First-principles data

compound; symmetry; case; lab value; method; calculated band gap [eV]
Al3CoRhRu; P3m1, No. 156; (11-20) face, 6.2 Å film; -; r2SCAN meta-GGA; 0.00
PtU; Cmcm, No. 63; -; PtU (phase not stated): band gap 0 eV (a metal, no gap); WC; 0.00
Sb4SiSe8; F-43m, No. 216; -; -; HSE06 hybrid DFT; 1.07
BaPdGe3; -; (100) film, about 9 Å thick; -; HSE06 hybrid DFT; 0.00